Simulation summary

We ran rev-vdW-DF2 on an isolated sheet of CdTeMoO6 in P-42_1m (1L) and found that its conduction-band effective mass is 1.09 m0. When the Cu2InScO4(11-20) surface in P-3m1 (5.0 Å thick) is calculated with MACE-MPA-0 (machine-learned potential), the E_surf is 0.98 J m⁻². When NbW2Si6 in C2/m is calculated with PET-MAD-S 1.6 (machine-learned potential), the frequency of the lowest Γ-point optical mode (negative values denote imaginary frequencies) is 130.6 cm-1. When BaPbS2 in R-3m is calculated with DFT (PBEsol), the formation energy is -1.32 eV per atom.